RPBE run on lattice diffusion of Au in fcc Ir (remark: the same calculation in r2SCAN missed its lab check) finished: Em of the Au–vacancy complex on Ir sites = 2.47 eV